r²SCAN with HSE06's shift gives melt-quenched amorphous tantalum silicon oxide (Si/(Ta+Si) = 0.12) (remark: a learned potential made the glass) a calculated Tauc gap of 4.742 eV and a refractive index at 633 nm of 2.039.
r²SCAN with HSE06's shift predicts that melt-quenched amorphous Ge–Sb–Se (31 at.% Ge, 16 at.% Sb and 53 at.% Se) (remark: a learned potential made the glass; this method failed a lab check: Tauc gap, between like materials) has a calculated Tauc gap of 1.056 eV.
r²SCAN with HSE06's shift predicts that melt-quenched amorphous SiZrBOx (Si:Zr:B = 64:23:13) (remark: a learned potential made the glass) has a calculated Tauc gap of 5.922 eV and a refractive index at 633 nm of 1.635.
r²SCAN with HSE06's shift predicts that melt-quenched amorphous SiYAlOx (Si:Y:Al = 69:22:9) (remark: a learned potential made the glass) has a calculated Tauc gap of 6.490 eV and a refractive index at 633 nm of 1.626.
r²SCAN with HSE06's shift gives melt-quenched amorphous SiSrBOx (Si:Sr:B = 40:40:20) (remark: a learned potential made the glass) a calculated Tauc gap of 6.150 eV and a refractive index at 633 nm of 1.612.
r²SCAN with HSE06's shift gives melt-quenched amorphous Al-Si-O-N (cation ratio Al:Si = 60:40, N/(N+O) = 0.27) (remark: a learned potential made the glass) a calculated Tauc gap of 5.280 eV and a refractive index at 633 nm of 1.743.
r²SCAN with HSE06's shift predicts that amorphous Zr54La46 oxide (remark: a learned potential made the glass) has a calculated Tauc gap of 5.276 eV and a refractive index at 633 nm of 2.113.
r²SCAN with HSE06's shift predicts that melt-quenched amorphous TaAlOx (Ta:Al = 58:42) (remark: a learned potential made the glass) has a calculated Tauc gap of 4.969 eV and a refractive index at 633 nm of 1.908.
r²SCAN with HSE06's shift gives melt-quenched amorphous AlNbHfOx (Al:Nb:Hf = 61:22:17) (remark: a learned potential made the glass) a calculated Tauc gap of 4.495 eV and a refractive index at 633 nm of 1.914.
r²SCAN with HSE06's shift gives melt-quenched amorphous AlSiMgOx (Al:Si:Mg = 50:39:11) (remark: a learned potential made the glass) a calculated Tauc gap of 6.009 eV and a refractive index at 633 nm of 1.597.
r²SCAN with HSE06's shift gives melt-quenched amorphous BSiLiOx (B:Si:Li = 67:18:15) (remark: a learned potential made the glass) a calculated Tauc gap of 7.533 eV and a refractive index at 633 nm of 1.491.
r²SCAN with HSE06's shift gives melt-quenched amorphous BSiCaOx (B:Si:Ca = 52:35:13) (remark: a learned potential made the glass) a calculated Tauc gap of 7.231 eV and a refractive index at 633 nm of 1.511.
r²SCAN with HSE06's shift predicts that melt-quenched amorphous TaZrBiGaOx (Ta:Zr:Bi:Ga = 43:27:24:6) (remark: a learned potential made the glass) has a calculated Tauc gap of 4.273 eV and a refractive index at 633 nm of 2.202.
r²SCAN with HSE06's shift gives melt-quenched amorphous AlSiOx (Al:Si = 68:32) (remark: a learned potential made the glass) a calculated Tauc gap of 5.930 eV and a refractive index at 633 nm of 1.617.
r²SCAN with HSE06's shift gives melt-quenched amorphous indium tin tungsten oxide (Sn/(In+Sn+W) = 0.05, W/(In+Sn+W) = 0.05) (remark: a learned potential made the glass) a calculated Tauc gap of 2.307 eV and a refractive index at 633 nm of 2.140.
r²SCAN with HSE06's shift gives melt-quenched amorphous HfMgLuOx (Hf:Mg:Lu = 51:26:23) (remark: a learned potential made the glass) a calculated Tauc gap of 5.558 eV and a refractive index at 633 nm of 1.981.
r²SCAN with HSE06's shift gives melt-quenched amorphous aluminum silicon strontium oxide (Si/(Al+Si+Sr) = 0.17, Sr/(Al+Si+Sr) = 0.05) (remark: a learned potential made the glass) a calculated Tauc gap of 5.892 eV and a refractive index at 633 nm of 1.636.